Simulation summary

Calculations on SnSiO4 in #216 with PBEsol yield an atomic volume of 22 A^3/atom.